Simulation summary

Formula & System & Functional & Remark & Result \\
\hline
S-decorated O vacancy near the interface of amorphous Al2O3 on amorphous InGaZnO4 & at a depth of 6.4 Å in amorphous InGaZnO4 from interface 1 & HISS & one site in one model; the defect moves or rebonds away from this site; a lower structure may be missing; its depth differs with its charge; not checked against measurements & energy released on binding a free S atom, with the defect in charge state +2 both before and after 1.63 eV; binding energy of S relative to a free S atom (positive if bound), Fermi level at the VBM of amorphous InGaZnO4 2.67 eV; energy released on binding a free S atom, with the Fermi level at mid-gap of amorphous InGaZnO4 1.63 eV \\
S-decorated O vacancy near the interface of amorphous Al2O3 on amorphous InGa3Zn2O8 & at a depth of 0.3 Å in amorphous InGa3Zn2O8 from interface 1 & HSE06 hybrid DFT & one site in one model; includes a wider rearrangement of the stack; not checked against measurements & energy released on binding a free S atom, with the defect in charge state +1 both before and after 2.43 eV \\
defect complex of an oxygen vacancy and an added sulfur atom near the a-SiO2/a-InGaZnO4 heterointerface (model 2) & at a depth of 2.3 Å in amorphous InGaZnO4 from interface 1 & HSE06 hybrid DFT & one site in one model; the defect moves or rebonds away from this site; an unsure charge correction; a lower structure may be missing; not checked against measurements & energy required to remove the S atom to a free atom, with the Fermi level at the CBM of amorphous InGaZnO4 3.10 eV \\